First-principles data

[r²SCAN] VCuO3 (C2/c): high-frequency dielectric constant = 11.07
[r²SCAN] Be2SiO4 (R-3): high-frequency dielectric constant = 2.74
[HSE06, on the structure from r2SCAN+U] spinel Ga2CoO4: high-frequency dielectric constant = 3.80
[r²SCAN] La4O4Se3 (Amm2): high-frequency dielectric constant = 7.12, lowest optical phonon frequency at Γ = 42 cm^-1, highest optical phonon frequency for q → 0 including the nonanalytic term = 508 cm^-1